First-principles data

| crystal | symmetry | system | theory | remark | result |
|---|---|---|---|---|---|
| reaction Cu(acac)* → Cu(CH3C(O)CHC(CH2)O)* + H* on Al/Cu-terminated η2-CuAl(001) (axes b < c < a) | - | acac: acetylacetonate | r2SCAN+rVV10//rev-vdW-DF2 | this method puts whole depositions too far uphill | ΔE_r (each adsorbed species calculated separately) -0.32 eV |
| clean AlN(10-10) | - | N atom (in C2H6N; bonded to 2 C, and to 2 Al of the surface) of reacted Ta(NMe2)5 (split into C8H24N4Ta (on Al and N) and C2H6N (on Al)), coverage 0.59 × 10¹⁴ cm⁻² | r2SCAN+rVV10 | other products may be lower | r(N-C) 1.47 Å; minimum N–Al bond distance to the substrate 2.04 Å; longest N–Al bond length to the surface 2.20 Å; height above the topmost non-hydrogen atom of the adsorbate-free surface 1.6 Å |
| glassy InGaZnO4 | - | metal atom (of those within 4 Å) whose 1s level changes most at an O vacancy (charge +2) | LAK ΔSCF on r2SCAN geometries | not checked against measurements; a learned potential made the glass; without the cell's charged background, about 0.2 eV higher per unit of positive charge; some sites include a lasting rearrangement of the glass | avg. ΔBE(In 3d) (9 sites bonded to 4 O, vs. mean In BE of the defect-free film) 0.52 eV; avg. ΔBE(In 3d) (15 sites bonded to 5 O, vs. mean In BE of the defect-free film) 0.34 eV; site-averaged Zn 2p CLS (36 Zn sites, site BE minus mean Zn BE in the defect-free film) 0.51 eV; Zn 2p XPS binding-energy shift from the element's average in the defect-free film (lowest of 36 sites occupied by Zn) -0.79 eV; ΔBE(Zn 2p) relative to the Zn mean in the defect-free film (max of 36 Zn sites) 1.29 eV; avg. ΔBE(Zn 2p) (13 sites bonded to 3 O, vs. mean Zn BE of the defect-free film) 0.79 eV |
| wurtzite GaN | P63mc | As on N's site next to interstitial H, charge 0, spin 1/2, about Cs symmetry | r2SCAN on HSE06 geometries | this charge is never the stable one | spin population summed over all As atoms 0.01 electrons; spin population summed over all Ga atoms 0.32 electrons; spin population summed over all H atoms 0.22 electrons; spin population summed over all N atoms 0.46 electrons |
| gas-phase protolytic release of cyclopentadiene from CpTa(CO)4 by HCOOH, leaving Ta(HCOO)(CO)4 | - | - | ωB97X-D3(BJ) | - | r_Ta–O (new bond in product 1) 2.21 Å; first-product Mayer bond order for the newly created Ta–O bond 0.98; q_Hirshfeld(Ta) in product 1 0.36 e; new H–C bond length in the second product 1.11 Å; second-product Mayer bond order for the newly created H–C bond 0.92 |
| a-In–Ga–Zn–O with cation ratio In:Ga:Zn = 1:4:1 | - | O atom (bonded to 1 In and 2 Ga; 3.51 Å from the defect) at interstitial H (charge +1; as a hydroxyl; nearest metals Zn at 2.4 Å, In at 2.7 Å, In at 2.8 Å, Zn at 2.9 Å and Ga at 3.2 Å) | r2SCAN | not checked against measurements; a learned potential made the glass; without the cell's charged background, about 0.2 eV higher per unit of positive charge; with the core hole its sign may differ | ΔE_B(O 1s, initial state) with respect to the pristine-film O average 0.09 eV; initial-state O 1s core-level binding energy shift relative to the same atom in the defect-free structure 0.23 eV |
| gas-phase ligand exchange between NbHCl4 and AlH3 to form NbH2Cl3 and AlH2Cl | - | - | CCSD(T)//ωB97X-D3(BJ) | not checked against measurements | ΔH_r(T = 298 K) -35.3 kJ/mol |
| gas-phase silylation Ir(hfac)(CO)2 + SiH4 → Ir(SiH3)(CO)2 + Hhfac | - | Hhfac: hexafluoroacetylacetone (enol), hfac: hexafluoroacetylacetonate | ωB97M-V//ωB97X-D3(BJ) | not checked against measurements | enthalpy of the singlet transition state for step 2 of 2 relative to the separated reactants at 298 K 76.9 kJ/mol |
| CoCl2* dissociation to CoCl* and Cl* on the Co/Si-terminated CoSi(100) surface with 13.7 preadsorbed Si atoms per nm² | - | slab cell with a surface area of 1.17 nm² | RPBE//rev-vdW-DF2 | it may split as it lands; the saddle has no imaginary mode on a rigid slab; the top lies below the separated reactants or products | forward activation barrier from the adsorbed reactant -0.03 eV |
| dissociation of adsorbed CH3CH(CH3)OH into adsorbed CH3CH(CH3)O and H on O-precovered Mo(110) (10.7 O atoms per nm²) | - | slab cell with a surface area of 1.12 nm² | rev-vdW-DF2 | this method missed its lab check on clean surfaces' barriers; the layer has a lower arrangement that the search missed | forward activation barrier from the adsorbed reactant 0.70 eV; ΔΔE_TS (covered − clean, each vs. gas phase) 0.11 eV |
| fluorinated monoclinic HfO2 ((-111) face) with 18.3 F per nm², after substitution of 2 F for O at 4.6 per nm² | - | one impact of a neutral 50 eV Ar atom, normal incidence, impact line 0.85 Å from a F atom 2.1 Å below the top and 1.61 Å from a Hf atom 2.9 Å below the top, slab at 0 K, at peak force on the projectile | r2SCAN | not checked against measurements; one trajectory, not a mean | E_pot − E_pot(slab at rest, projectile at ∞) 12.45 eV |
| AlH2–acetylacetonate bond scission, AlH2(acac)* → AlH2* + acac*, on the aluminum-terminated NiAl(100) surface | - | acac: acetylacetonate | harmonic transition-state theory on optB88-vdW//rev-vdW-DF2 | the same calculation in rev-vdW-DF2 missed its lab check on barriers; a bond is so stretched that an adsorbate may be little more than its pieces | base-10 logarithm of the forward reaction rate constant in s⁻¹ at 200 °C 3.9; base-10 logarithm of the forward reaction rate constant in s⁻¹ at 300 °C 5.6; base-10 logarithm of the forward reaction rate constant in s⁻¹ at 400 °C 6.8 |
| near-interface V_Al in a pseudomorphic Al0.25Ga0.75N/GaN(0001) heterostructure | - | 6.1 Å into Al0.25Ga0.75N from interface 2, the N-polarity (000-1) surface of GaN adjoining Al0.25Ga0.75N, 4 N first neighbours | TASK | one site in one model; the same calculation in HSE06 missed its lab check | effective Hubbard correlation energy U of the defect at charge -1 0.40 eV |
| clean InP(110) | - | surface P atom (bonded to 3 In, and to F of the adsorbate; 0.5 Å below the adsorbate-free surface's top heavy atom) beside reacted SF6 (split into F3S (with no bond to the surface), 2 × F (on In) and F (on P)), coverage 0.68 × 10¹⁴ cm⁻² | HSE06 ΔSCF on r2SCAN+rVV10 geometries | its lab check passed, but had no case like this; other products may be lower | P 2p3/2 binding energy (referenced to the vacuum level of the adsorbate-free surface, calibrated to one measured line) 135.25 eV; E_B(P 2p3/2) − E_B(substrate P 2p3/2) 1.91 eV |
| Zr on Ti's site in amorphous Ti47N33O20 | - | mean over sites | r2SCAN | not checked against measurements; a learned potential made the glass; sites were chosen for an easy hop of the host's atom | binding energy to a neighboring Ti vacancy (positive = attractive) 0.26 eV; migration barrier into a neighboring Ti vacancy 0.82 eV; ΔE_a vs Ti self-diffusion, vacancy hop (barrier difference − binding) -0.36 eV |
| gas-phase reaction WCl3I3 + HI → WCl2I4 + HCl | - | - | ωB97X-D3(BJ) | - | 298 K reaction entropy at 1 bar 0.7 J/(mol K); zero-point vibrational energy contribution to the heat of reaction 2.1 kJ/mol |
| H/Si0.5Ge0.5(100)-(2×1) with two H per dimer, one on each atom | - | surface Si atom (bonded to 3 Ge, and to Si of the adsorbate; level with the adsorbate-free surface's top heavy atom) beside the adsorbed product of the step Si-H* + SiH2(NEt2)2 → Si-SiH2(NEt2)* + HNEt2, coverage 0.82 × 10¹⁴ cm⁻² | HSE06 ΔSCF on r2SCAN+rVV10 geometries | its lab check passed, but had no case like this; one random arrangement of the alloy; the product may have lower forms | Si 2p3/2 binding energy (referenced to the vacuum level of the adsorbate-free surface, calibrated to one measured line) 103.88 eV; E_B(Si 2p3/2) − E_B(substrate Si 2p3/2) -0.12 eV |
| Si | - | aluminum–vacancy pair (AlSi–VSi), most favourable atomic arrangement for each defect charge | HSE06 | - | E_f(ε) − E_f(0) for charge state q = 0, biaxial strain ε = -2% in the (001) plane, most favorable orientation -465 meV; change in defect formation energy at +1% strain under uniaxial stress along [110] for charge state 0, most favorable orientation -27 meV |
| α-cristobalite SiO2 (101) with silanol number α_OH = 4.9 nm⁻² (single silanols) | - | O atom (in Cl2HO3Si; bonded to H and O; accepting an H bond from O, donating an H bond to O) of the adsorbed product of the step O-SiHCl2* + O3 → O-SiCl2(OOOH)* (earlier: SiHCl3 binds at O-H and loses Cl as HCl), coverage 0.61 × 10¹⁴ cm⁻² | r2SCAN ΔSCF on r2SCAN+rVV10 geometries | its lab check passed, but had no case like this; the product may have lower forms | initial-state component of the O 1s binding energy shift with respect to the substrate line 1.77 eV |
| WC | P-6m2 | Pd on W's site | RPBE on r2SCAN geometries | not checked against measurements | solution energy of Pd relative to bulk Pd and bulk W 3.56 eV |
| BSG oxide with a 4:15 B-to-Si atomic ratio (simulation cell Si30B8O72) | - | reaction Si-O + NH3 → Si-NH2 + H-O of one molecule with one Si-O bond, site selected as typical, Si–O distance 1.61 Å, first shell of 4 O for the attacked Si and 2 Si for the leaving O, Si–O–Si = 144° | rev-vdW-DF2 on r2SCAN+rVV10 geometries | barely checked against measurements; the glass is a bond-switching model; probably about 0.2 eV too low, to judge by coupled cluster on molecules | ΔE‡ (relative to the separated gas molecule and glass) 1.46 eV; ΔE‡ relative to the molecule's lowest minimum beside the bond 1.84 eV |
| Hf0.5Zr0.5O2 (polar orthorhombic Pca2₁) doped with Gd on 12.5% of the cation sublattice and charge-balanced by vacancies on 3.12% of O sites | - | (111) epitaxial film, biaxial strain of 0%, alloy modelled by one Hf14Zr14Gd4O62 SQS, spatially uniform switching by oxygen transit through the metal planes, via Pbcm | HSE06 on r2SCAN+rVV10 geometries | 4f levels left out | calculated electronic band gap (at the transition state) 4.9 eV |
| second transition state in the aqueous cleavage of the Si-N bond of Si(OPO(OH)2)(OH)2-NHSiH3 (a cluster model of nitride in phosphoric acid) by OH⁻ with N(CH3)4⁺ | - | 3 further explicit waters, etchant at 1 mol/L, its parts already together, associative path; at this point: Si-N breaks | ωB97M-V/SMD//B3LYP-D4 | - | Wiberg bond index of the Si–N bond to the leaving group 0.18; IAO partial charge of the central Si 1.88 e; charge of the departing N atom in the intrinsic atomic orbital basis -0.98 e |
| As2Se3 | C2/m | boron substitutional on selenium (BSe), 4i site, CN = 3 (As), mean d = 2.64 Å | DD-RSH-CAM | - | nearest-neighbour B–Se distance, charge state +3 2.01 Å; B dopant offset from the lattice site at q = +3 2.40 Å; nearest-neighbour B–Se distance, charge state +1 2.04 Å; B dopant offset from the lattice site at q = +1 2.07 Å; nearest-neighbour B–As distance, charge state -3 2.10 Å; B dopant offset from the lattice site at q = -3 0.35 Å |
| β-Si3N4(10-10) with 4.5 NH2 and 4.5 NH per nm², after replacing 1.5 NH2 per nm² by F | - | 1.32 nm² slab cell | r2SCAN+rVV10 | from a provisional projection | initial mean ICOHP of intact Si–N backbonds, surface Si later bonded to 1 added F -8.15 eV; avg. ICOHP (Si–N back bonds, intact), after modification, surface Si bound to 1 added F -8.57 eV |
| SrTiO3 with an amorphous structure | - | reaction Ti-O + H2 → Ti-H + H-O of one molecule with one Ti-O bond, on average for 3 bonds taken as representative | PBE0-D3(BJ) on r2SCAN+rVV10 geometries | the same calculation in r2SCAN+rVV10 missed its lab check on reaction energies; a learned potential made the glass; the search is unsure in glasses with a metal; reducing the cations instead may be far more favourable; at some sites the attacked bond doesn't fully break | reaction energy relative to the gas-phase molecule and the pristine glass (negative = exothermic) 0.96 eV |
| zinc-doped wurtzite BeO (25% of cation sites) | - | fully relaxed, single Be36Zn12O48 SQS | r2SCAN+rVV10 | not checked against measurements | stiffened longitudinal acoustic velocity along c 9.69 km/s |
| charge-compensated La-doped tetragonal Hf0.25Zr0.75O2 (P42/nmc) with La on 12.5% of cation sites and vacancies on 3.12% of O sites | - | fully relaxed, single Zr21Hf7La4O62 SQS | PBEsol | not checked against measurements; the tetragonal cell is distorted, and is tetragonal only on average | shortest cell edge in the pseudocubic setting 5.153 Å; median of the three pseudocubic lattice parameters 5.164 Å; largest pseudocubic lattice parameter 5.169 Å |
| Br-terminated Ge(111) with one Br per top-layer Ge atom | - | etch step (*Ge)3GeBr + NH3(g) → (*Ge)3Ge(NH2) + HBr(g) (NH3 replacing Br), 1.25 nm² slab cell | HSE06-D3(BJ)//r2SCAN+rVV10 with a ωB97M-V cluster correction | r2SCAN+rVV10 missed its lab check on barriers; a higher saddle may lie on the way; other bonds change too | activation energy E_a, referenced to the adsorbed state 1.07 eV; ΔE_TS (relative to the separated reactants) 0.93 eV; E_TS − E_products(ads) 0.37 eV; effective activation energy E_a,eff (largest uphill climb from any state to a later one, desorption included) 1.07 eV |
| MgZn3Se4 | P-43m | silver substitutional on magnesium (AgMg), chemically ordered alloy | r2SCAN | - | Bader charge on Ag for defect charge state q = -1 0.29 e |
| bare anatase TiO2(101) | - | C atom (bonded to H and 2 C) of intact adsorbed hexafluoroacetylacetone (enol), coverage 0.86 per nm² | r2SCAN on r2SCAN+rVV10 geometries | at best metastable, as a reacted form is lower | Bader atomic charge q(C) in the electronic ground state 0.19 e; Bader charge of C with the core hole (hole charge included) -1.19 e; adsorbate's uptake of Bader electrons in response to core ionisation (overstates the charge transfer) 0.26 |
| Mg3CdTe4 | P-43m | bromine substitutional on tellurium (BrTe), chemically ordered alloy | HSE06 | this charge state isn't settled | nearest-neighbour Br–Mg distance, charge state -1 2.57 Å; Br dopant offset from the lattice site at q = -1 0.87 Å |